formula, space group, system, functional, remark, dNN(N–S) at q = +3 [Å], off-centre displacement of the N atom at charge +3 [Å], dNN(N–S) at q = +2 [Å], off-centre displacement of the N atom at charge +2 [Å], dNN(N–Cd) at q = 0 [Å], off-centre displacement of the N atom at charge 0 [Å]
wurtzite CdS, P63mc, N on S's site, DD-RSH-CAM, this charge state isn't settled, 1.57, 2.50, 1.65, 1.39, 2.22, 0.12